LaCuOTe (P4/nmm) / r²SCAN / E_f -2.08 eV/atom
MnReO4 (P-1) / r²SCAN+U / calculated density 7.50 g/cm^3